Computed values

| compound | symmetry | theory | plasma frequency [eV] | rms Fermi velocity ⟨v_F²⟩^(1/2) [×10⁵ m/s] | resistivity–mean free path product (ρλ) [×10⁻¹⁶ Ω m²] | min. plasma freq. [eV] | ħω_p (max) [eV] | ρλ product along the best axis [×10⁻¹⁶ Ω m²] |
|---|---|---|---|---|---|---|---|---|
| Zr2Ta2Ru | I4/mmm | DFT (r2SCAN) | 4.83 | 4.11 | 9.27 | 2.71 | 5.59 | 6.99 |
| Mg-Ga-Sn compound MgGa6Sn2 | C2/m | DFT (r2SCAN) | 7.64 | 11.1 | 9.90 | 7.04 | 8.31 | 8.65 |
| nickel palladium antimonide (Ni9PdSb2) | P4/mmm | DFT (r2SCAN) | 2.73 | 2.16 | 17.1 | 2.37 | 2.89 | 15.0 |
| La6GeSe5 | C2/m | r2SCAN+rVV10 | 4.17 | 6.42 | 18.8 | 4.12 | 4.20 | 18.5 |
| gold tin telluride (AuSnTe4) | P2/m | r2SCAN+rVV10 | 3.22 | 5.89 | 29.6 | 1.88 | 3.92 | 19.9 |
| calcium rhodium boride (Ca2RhB) | R3m | r2SCAN+rVV10 | 4.42 | 5.57 | 15.0 | 2.49 | 5.11 | 11.6 |
| Hf4MnPd | P4/mmm | DFT (r2SCAN) | 3.74 | 3.41 | 13.8 | 2.86 | 4.10 | 11.9 |
| erbium nickel aluminum germanide (Er5Ni3Al3Ge4) | Pmmn | DFT (r2SCAN) | 1.42 | 2.67 | 69.2 | 1.14 | 1.78 | 45.0 |